Crystal	Space group	Theory	Atomic volume [Å³/atom]
Al$_{4}$YN$_{5}$	P2$_{1}$	r2SCAN meta-GGA	11.5